Computed values

crystal, case, method, Hirshfeld partial charge on ruthenium [e], net Hirshfeld charge of each carbonyl (CO) ligand [e], "Hirshfeld charge on the 1,4-di-tert-butyl-1,4-diazabutadiene ligand [e]", unpaired spin population on ruthenium from Hirshfeld analysis, ρ_spin per CO ligand (Hirshfeld), "Hirshfeld spin population on the 1,4-di-tert-butyl-1,4-diazabutadiene ligand"
gaseous Ru(CO)2(tBu-dad)⁺, "doublet, cation of: dicarbonyl(1,4-di-tert-butyl-1,4-diazabutadiene)ruthenium", ωB97X-D3(BJ), 0.36, 0.01, 0.61, 0.99, 0.00, 0.02